Simulation summary

Crystal & System & Method & Remark & Initial-state ΔBE(O 1s) vs. the O mean in the defect-free film [eV] & Initial-state oxygen 1s core-electron binding energy minus that of the same atom without the defect [eV] \\
\hline
low-density a-InGaZnO$_4$ (ρ = 5.53 g/cm³) & O atom (bonded to 1 In, 1 Ga and 2 Zn; 3.74 Å from the defect) at interstitial H (charge +1; as a hydroxyl; nearest metals Ga at 2.4 Å, In at 2.7 Å, Ga at 2.8 Å, Zn at 2.9 Å and Ga at 2.9 Å) & r2SCAN meta-GGA & not checked against measurements; a learned potential made the glass; without the cell's charged background, about 0.2 eV higher per unit of positive charge; with the core hole its sign may differ & 0.45 & 0.18 \\